Q: What does optB88-vdW//r2SCAN+rVV10 give for the reaction WCl4* + H2 → WHCl3* + HCl on amorphous SiO2 with 4.1 OH per nm², carrying the product of O-H* + WCl5 → O-WCl4* + HCl (1.45 nm² cell) (remark: not checked against measurements; one patch of a glass that a learned potential made; the precursor's own reaction is doubtful; the slab has a lower form)?
A: The ΔE, separated reactants → adsorbed products is 0.82 eV, the overall reaction energy, separated reactants to separated products is 1.33 eV and the byproduct desorption energy, E_des is 0.51 eV.

Q: What does transition-state theory on optB88-vdW//r2SCAN+rVV10 give for the reaction [C4H9S]* + GaCl3 → Cl* + [C4H9S]GaCl2 at a full inhibitor layer of butanethiol (bound by BuSH → C4H9S* + ½ H2; 5.6 per nm²) on clean (100) surface of TiN (10 Pa gas pressure, 1.78 nm² cell) (remark: not checked against measurements; in the adsorbed product the ligand only bridges to the surface; other bonds change too; the reference layer relaxed to a lower form; with estimated vibrations)?
A: The kB T² d ln k_des/dT for the gaseous product at 250 °C is 1.14 eV and the log10 k_des (k_des in s⁻¹) for the gaseous product at 250 °C is 8.6.

Task: estimate the transition-state theory on optB88-vdW//r2SCAN+rVV10 result for the reaction [C4H7O2]* + Ru(tmm)(CO)3 → [C4H7O2]Ru(tmm)(CO)2* + CO (Ru(tmm)(CO)3 = tricarbonyl(trimethylenemethane)ruthenium) at a full inhibitor layer of butanoic acid (bound by nPrCOOH → C4H7O2* + ½ H2; 6.1 per nm²) on clean Cu(111) surface (10 Pa gas pressure, 1.48 nm² cell) (remark: not checked against measurements; from a constrained structure, not a true saddle; with estimated vibrations).
Answer: log10 of the forward rate constant from the adsorbed state (s⁻¹) at 250 °C -27.8

Q: What does transition-state theory on r2SCAN+rVV10 give for the reaction [C2H3O2]* + TiCl4 → Cl* + [C2H3O2]TiCl3* at a full inhibitor layer of acetic acid (bound by AcOH → C2H3O2* + ½ H2; 7.6 per nm²), less one molecule per cell, on clean Ru(0001) surface (10 Pa gas pressure, 1.57 nm² cell) (remark: not checked against measurements; from a constrained structure, not a true saddle; with estimated vibrations)?
A: The Arrhenius Ea of the reaction from the adsorbed state at 250 °C is 0.23 eV, the log10 of the frequency factor for reaction of the adsorbed molecule in s⁻¹ at 250 °C is 11.7, the log10 of the forward rate constant from the adsorbed state (s⁻¹) at 250 °C is 9.5, the log10(k_rev/s⁻¹) at 250 °C is 0.3 and the log₁₀ of the forward reaction rate per surface site (s⁻¹) at 250 °C, back reaction ignored is 3.0.